formula, space group, system, functional, remark, result, experiment
YNiZn4, F-43m, -, MACE-MPA-0 (machine-learned potential), without LO-TO splitting, highest-frequency Γ mode without LO–TO splitting 267 1/cm, -
Sc5Hf3N8 (scandium hafnium nitride), R-3m, -, PBEsol, -, heat of formation -2.08 eV/atom, -
La3ScBiSb3 (lanthanum scandium bismuth antimonide), Amm2, on the lattice of La3YBiSb3, r2SCAN, -, average nearest-neighbor distance 3.186 Å; mean distance d_avg of the 6 nearest atoms from the Sc site 3.139 Å, -
Lu-Ga-Al compound LuGa2Al2, I4/mmm, -, r2SCAN, doubtful, c lattice constant 11.12 Å, -
NiAs-type PtSn, P63/mmc, +2.25% biaxial strain in the (11-20) plane, MS2, -, calculated electronic band gap 0.00 eV, "unstrained PtSn (B8_1, P63/mmc): band gap = 0 eV (a metal, no gap)"
PbLa2O4, Cmcm, -, SevenNet-l3i5 (machine-learned potential), -, cell volume per atom 18.3 Å^3/atom, -
LaCoSb (lanthanum cobalt antimonide), I4_1md, -, r2SCAN, -, calculated electronic band gap 0.00 eV, -
Cd1 Na2 S3 Se1 Si1, Cmm2, -, PBEsol, -, heat of formation -0.87 eV/atom, -